## Rb3ZnBr5 (space group Pnma, #62)
r2SCAN+rVV10 results
remark: without LO-TO splitting
highest zone-center phonon frequency: 239 cm⁻¹